compound, space group, method, remark, result
Ba2O6TaTi, Fm-3m, r²SCAN, the magnetic order is undecided, maximum local magnetic moment 0.40 μ_B; magnetisation μ0M 0.07 T; magnitude of the spin polarization at the Fermi level 26 %; energy by which FM order is favored over the best competing order 1 meV per magnetic atom
V5Mo3CrSn, Cm, GGA-PBE, -, magnetic moment per atom 0.00 μ_B/atom